ordered AlGaS2.5Se0.5 [C2] by MS-B86bl -> V/N 18.5 Å3/atom